Simulation summary

Formula	Symmetry	Case	Functional	Remark	Isotropic ²⁷Al HFCC [MHz]	²⁷Al anisotropic hyperfine constant b (A∥ = a + 2b) [MHz]
sapphire (alumina)	-	Fe$_{\mathrm{Al}}$ defect, charge 0, spin 5/2, about C3 symmetry, nucleus: Al with 6 O at 1.85 to 1.97 Å, 2.82 Å from the atom with the most spin, mean of 3 alike	r2SCAN on HSE06 geometries	the isotropic part lacks core polarization	0.57	0.84
wurtzite aluminum nitride	P6$_3$mc	C$_{\mathrm{N}}$–V$_{\mathrm{N}}$, charge +1, spin 1/2, about Cs symmetry, nucleus: Al with 4 N at 1.87 to 1.91 Å, 2.98 Å from the atom with the most spin, mean of 2 alike	r2SCAN on HSE06 geometries	rough, as it's sensitive to the k-mesh; the isotropic part lacks core polarization	9.32	0.62